Calculated properties

* rock-salt ScP [Fm-3m], Se substituting for P, 1 in 27: GGA-PBEsol N(E) within ~0.4 eV of E$_{F}$ 0.148 states/eV per atom
* WRuNi$_{2}$ [#123], platinum incorporated on the ruthenium sublattice, substitution level 1/8: GGA-PBEsol N(E) within ~0.4 eV of E$_{F}$ 0.806 states/eV per atom
* FeRh$_{2}$Al$_{3}$ [#123], neutral missing iron atom, 24 atoms per supercell: DFT-LDA N(E) within ~0.4 eV of E$_{F}$ 0.428 states/eV per atom
* LaNiGa [#194], neutral missing nickel atom, 24 atoms per supercell: HSE12 N(E) within ~0.4 eV of E$_{F}$ 0.772 states/eV per atom
* IrPt$_{3}$ [#221]: DFT-LDA N(E) within ~0.4 eV of E$_{F}$ 1.432 states/eV per atom
* FeIr$_{6}$Ga$_{5}$ [#12], nickel incorporated on the iridium sublattice (next to 1 Fe and 7 Ga), substitution level 1/12: optB88-vdW N(E) within ~0.4 eV of E$_{F}$ 0.549 states/eV per atom, spin polarization near the Fermi level -34.34 %, net spin magnetisation per cell 7.335 Bohr magnetons, maximum local spin moment 3.114 Bohr magnetons
* CaGe$_{2}$P$_{2}$ [#166], neutral native germanium interstitial, 35 atoms per supercell: rVV10 N(E) within ~0.4 eV of E$_{F}$ 0.176 states/eV per atom
* Zr$_{4}$Ga$_{2}$BC [#10]: HISS N(E) within ~0.4 eV of E$_{F}$ 0.363 states/eV per atom
* Sr$_{8}$In$_{2}$P [#2], neutral native indium interstitial, 33 atoms per supercell: TASK N(E) within ~0.4 eV of E$_{F}$ 0.631 states/eV per atom
* ScMn$_{4}$Al$_{8}$ [#12], zinc incorporated on the aluminum sublattice (12-fold site), substitution level 1/16: optPBE-vdW N(E) within ~0.4 eV of E$_{F}$ 0.729 states/eV per atom
* V$_{3}$Ni$_{5}$ [#55], neutral missing nickel atom (site 1 of 3), 32 atoms per supercell: HSE N(E) within ~0.4 eV of E$_{F}$ 0.614 states/eV per atom
* Zr$_{3}$O [#182], nickel incorporated on the zirconium sublattice, substitution level 1/18: HSE N(E) within ~0.4 eV of E$_{F}$ 0.445 states/eV per atom